We ran ωB97X-D3(BJ) on the transition state of the gas-phase protolysis Ru(C2H5)Cp(CO)2 + CH3OH → Ru(CH3O)Cp(CO)2 + C2H6 (singlet pathway, elementary step 2 of 2) and found that its Ru-C internuclear distance for the bond broken in going from reactants to products is 3.58 angstrom, its Ru-C Mayer bond order (bond broken by the reaction) is 0.03, its H-O internuclear distance for the bond broken in going from reactants to products is 2.83 angstrom, its H-O Mayer bond order (bond broken by the reaction) is 0.00, its separation of the ruthenium and oxygen atoms between which the reaction forms a bond is 2.45 angstrom and its Ru-O MBO (bond formed on reaction) is 0.06.

We ran ωB97X-D3(BJ) on the product complex of the gas-phase protolysis RuCp2 + CH3C(O)OH → Ru(CH3C(O)O)Cp + CpH (S = 0) and found that its Ru-C internuclear distance for the bond broken in going from reactants to products is 2.17 angstrom, its Ru-C Mayer bond order (bond broken by the reaction) is 1.27, its H-O internuclear distance for the bond broken in going from reactants to products is 4.87 angstrom, its H-O Mayer bond order (bond broken by the reaction) is 0.00, its separation of the ruthenium and oxygen atoms between which the reaction forms a bond is 2.15 angstrom and its Ru-O MBO (bond formed on reaction) is 0.88.